{"formula": "Mg4AlSn", "sg": "P4/mmm", "xc": "GGA-PBEsol", "C33 [GPa]": 67.79, "C44 [GPa]": 28.70, "ν_VRH": 0.265, "speed of sound (longitudinal, polycrystalline) [km s⁻¹]": 5.215, "isotropic aggregate VS [km s⁻¹]": 2.950, "Debye temperature ΘD from the average sound velocity [K]": 334.8}
{"formula": "LaCo2SiGe", "sg": "I4mm", "xc": "GGA-PBEsol", "C33 [GPa]": 153.8, "C44 [GPa]": 99.98, "ν_VRH": 0.258, "speed of sound (longitudinal, polycrystalline) [km s⁻¹]": 5.532, "isotropic aggregate VS [km s⁻¹]": 3.161, "Debye temperature ΘD from the average sound velocity [K]": 414.6}
{"formula": "Ca4PAsO", "sg": "I4mm", "xc": "GGA-PBEsol", "C33 [GPa]": 109.8, "C44 [GPa]": 39.40, "ν_VRH": 0.215, "speed of sound (longitudinal, polycrystalline) [km s⁻¹]": 6.262, "isotropic aggregate VS [km s⁻¹]": 3.774, "Debye temperature ΘD from the average sound velocity [K]": 445.4}
{"formula": "TiV3In2C2", "sg": "P3m1", "xc": "GGA-PBEsol", "C33 [GPa]": 283.4, "C44 [GPa]": 111.5, "ν_VRH": 0.232, "speed of sound (longitudinal, polycrystalline) [km s⁻¹]": 6.526, "isotropic aggregate VS [km s⁻¹]": 3.854, "Debye temperature ΘD from the average sound velocity [K]": 536.2}
{"formula": "ZrRuN", "sg": "P4/nmm", "xc": "GGA-PBEsol", "C33 [GPa]": 461.3, "C44 [GPa]": 125.8, "ν_VRH": 0.273, "speed of sound (longitudinal, polycrystalline) [km s⁻¹]": 7.134, "isotropic aggregate VS [km s⁻¹]": 3.986, "Debye temperature ΘD from the average sound velocity [K]": 568.2}
{"formula": "ordered Hf0.5Zr0.5RuP", "sg": "P-4m2", "xc": "GGA-PBEsol", "C33 [GPa]": 236.1, "C44 [GPa]": 49.99, "ν_VRH": 0.375, "speed of sound (longitudinal, polycrystalline) [km s⁻¹]": 5.293, "isotropic aggregate VS [km s⁻¹]": 2.365, "Debye temperature ΘD from the average sound velocity [K]": 307.5}
{"formula": "Li2SrPbP2", "sg": "P-3m1", "xc": "GGA-PBEsol", "C33 [GPa]": 58.20, "C44 [GPa]": 41.01, "median optical excitation energy [eV]": 2.309, "ν_VRH": 0.227, "speed of sound (longitudinal, polycrystalline) [km s⁻¹]": 4.362, "isotropic aggregate VS [km s⁻¹]": 2.591}
{"formula": "Ba2CdTe2F2", "sg": "P-4m2", "xc": "PBE0", "C33 [GPa]": 49.05, "C44 [GPa]": 24.60, "ν_VRH": 0.285, "speed of sound (longitudinal, polycrystalline) [km s⁻¹]": 3.476, "isotropic aggregate VS [km s⁻¹]": 1.906, "Debye temperature ΘD from the average sound velocity [K]": 206.9}
{"formula": "B2NP", "sg": "R3m", "xc": "GFN1-xTB (tight binding)", "C33 [GPa]": 578.8, "C44 [GPa]": 160.9, "ν_VRH": 0.190, "Vickers hardness HV from an empirical formula [GPa]": 25.93, "speed of sound (longitudinal, polycrystalline) [km s⁻¹]": 12.02, "isotropic aggregate VS [km s⁻¹]": 7.436}
{"formula": "Ti2NiAl8", "sg": "P4/mmm", "xc": "GGA-PBEsol", "C33 [GPa]": 187.2, "C44 [GPa]": 70.64, "ν_VRH": 0.252, "speed of sound (longitudinal, polycrystalline) [km s⁻¹]": 7.495, "isotropic aggregate VS [km s⁻¹]": 4.315, "Debye temperature ΘD from the average sound velocity [K]": 575.5}
{"formula": "InRh2NiC", "sg": "P4/mmm", "xc": "HSE", "C33 [GPa]": 317.8, "C44 [GPa]": 41.76, "ν_VRH": 0.354, "speed of sound (longitudinal, polycrystalline) [km s⁻¹]": 5.676, "isotropic aggregate VS [km s⁻¹]": 2.695, "Debye temperature ΘD from the average sound velocity [K]": 386.4}
{"formula": "ordered ReSSe0.5Te0.5", "sg": "P3m1", "xc": "rVV10", "C33 [GPa]": 58.01, "C44 [GPa]": 8.13, "ν_VRH": 0.300}
{"formula": "HgHf2Ti", "sg": "P4/mmm", "xc": "GGA-PBEsol", "C33 [GPa]": 147.5, "C44 [GPa]": 74.45, "ν_VRH": 0.334, "speed of sound (longitudinal, polycrystalline) [km s⁻¹]": 3.745, "isotropic aggregate VS [km s⁻¹]": 1.871, "Debye temperature ΘD from the average sound velocity [K]": 231.4}
{"formula": "BiAlO3", "sg": "R-3", "xc": "GGA-PBEsol", "C33 [GPa]": 16.86, "C44 [GPa]": 17.22, "ν_VRH": 0.212, "speed of sound (longitudinal, polycrystalline) [km s⁻¹]": 3.553, "isotropic aggregate VS [km s⁻¹]": 2.148, "Debye temperature ΘD from the average sound velocity [K]": 292.4}
{"formula": "RuRh2Al3", "sg": "P4/mmm", "xc": "GGA-PBEsol", "C33 [GPa]": 379.4, "C44 [GPa]": 121.0, "ħω_p (directional average) [eV]": 4.880, "ωp (basal plane) [eV]": 5.022, "Drude ħω_p (c-axis component) [eV]": 4.582, "ρ × λ (directional average) [10⁻¹⁶ Ω m²]": 15.47}
{"formula": "Na2ZnSiS4", "sg": "I-4", "xc": "GGA-PBEsol", "C33 [GPa]": 31.03, "C44 [GPa]": 22.45, "ν_VRH": 0.383, "speed of sound (longitudinal, polycrystalline) [km s⁻¹]": 4.357, "isotropic aggregate VS [km s⁻¹]": 1.898, "Debye temperature ΘD from the average sound velocity [K]": 228.7}